r²SCAN gives an O atom (bonded to 1 In and 2 Ga; 2.65 Å from the defect) at an O vacancy holding two H (charge 0; as two H on metals; the missing O was bonded to 1 In, 1 Ga and 2 Zn; nearest metals In at 1.9 Å, Ga at 2.0 Å, Zn at 2.1 Å, Zn at 2.2 Å and Zn at 3.6 Å) in amorphous In-Ga-Zn-O (In:Ga:Zn = 2:1:1) (remark: such values missed their lab check; a learned potential made the glass; the sign means little, as η is near 1) an electric quadrupole coupling constant C_Q of the O-17 nucleus of 4.43 MHz and a η$_Q$ of 0.90. r²SCAN gives an O atom (neighbours Ga at 1.85 Å (which has 4 O), Ga at 2.12 Å (4 O), In at 2.17 Å (6 O), In at 2.30 Å (6 O); 2.81 Å from the defect) at an O vacancy holding one H (charge -1; as H on metal; the missing O was bonded to 2 Ga and 1 Zn; nearest metals Zn at 1.5 Å, Ga at 1.7 Å, Ga at 2.1 Å, In at 3.3 Å and In at 3.8 Å) in a-InGaZnO$_4$ at a low density of 5.24 g/cm³ (remark: such values missed their lab check; a learned potential made the glass; metals trap two of the electrons, and in HSE06 such forms are almost never as stable as charge +1) an electric quadrupole coupling constant C_Q of the O-17 nucleus of -2.02 MHz and a η$_Q$ of 0.47. LAK on r2SCAN geometries predicts that an O atom (bonded to 2 In and 2 Zn; 3.02 Å from the defect) at an O vacancy holding one H (charge -1; as H on metal; the missing O was bonded to 3 In and 1 Zn; nearest metals In at 1.7 Å, In at 2.3 Å, In at 2.5 Å, In at 2.5 Å and Zn at 3.5 Å) in amorphous InZnO_x (In/Zn = 1/1) (remark: such values missed their lab check; a learned potential made the glass; it may ionize in a larger cell; metals trap two of the electrons, and in HSE06 such forms are almost never as stable as charge +1) has an electric quadrupole coupling constant C_Q of the O-17 nucleus of 5.97 MHz. r²SCAN predicts that an O atom (bonded to 3 Ga; 2.31 Å from the defect) at an O vacancy (charge +2; the missing O was bonded to 4 Ga; nearest metals Ga at 1.9 Å, Ga at 2.1 Å, Ga at 2.2 Å, Ga at 2.4 Å and Ga at 3.6 Å) in amorphous Ga-Zn oxide (Ga:Zn = 5:1) (remark: such values missed their lab check; a learned potential made the glass) has an electric quadrupole coupling constant C_Q of the O-17 nucleus of 6.40 MHz and a η$_Q$ of 0.32. HSE06 on r2SCAN geometries gives an O atom (bonded to 1 In, 1 Ga and 1 Zn; 2.18 Å from the defect) at interstitial H (charge +1; as a hydroxyl; nearest metals Ga at 2.3 Å, Zn at 2.4 Å, Ga at 2.5 Å, Ga at 2.9 Å and In at 3.3 Å) in amorphous In-Ga-Zn-O (In:Ga:Zn = 2:1:2) (remark: such values missed their lab check; a learned potential made the glass; includes a lasting rearrangement of the glass) an electric quadrupole coupling constant C_Q of the O-17 nucleus of 5.31 MHz. LAK on r2SCAN geometries predicts that an O atom (neighbours Zn at 2.01 Å (which has 4 O), Zn at 2.02 Å (4 O), Zn at 2.05 Å (4 O), Zn at 2.07 Å (4 O); 1.93 Å from the defect) at an O vacancy (charge +2; the missing O was bonded to 4 Zn; nearest metals Zn at 2.0 Å, Zn at 2.1 Å, Zn at 2.2 Å, Zn at 2.8 Å and Zn at 3.3 Å) in amorphous In-Ga-Zn-O (In:Ga:Zn = 1:1:4) (remark: such values missed their lab check; a learned potential made the glass) has an electric quadrupole coupling constant C_Q of the O-17 nucleus of 1.17 MHz and a η$_Q$ of 0.54. r²SCAN gives an O atom (bonded to 3 Ga; 3.14 Å from the defect) at an O vacancy (charge +2; the missing O was bonded to 4 Ga; nearest metals Ga at 1.9 Å, Ga at 2.1 Å, Ga at 2.4 Å, Ga at 2.6 Å and Ga at 3.1 Å) in amorphous Ga2O3 (remark: such values missed their lab check; a learned potential made the glass) an electric quadrupole coupling constant C_Q of the O-17 nucleus of 5.36 MHz and a η$_Q$ of 0.80. LAK on r2SCAN geometries gives an O atom (bonded to 2 Ga and 1 Zn at 1.85 to 2.00 Å) in amorphous In-Ga-Zn oxide (In:Ga:Zn = 1:4:1) (defect-free, quenched sample 2) (remark: such values missed their lab check; a learned potential made the glass) an electric quadrupole coupling constant C_Q of the O-17 nucleus of 3.52 MHz.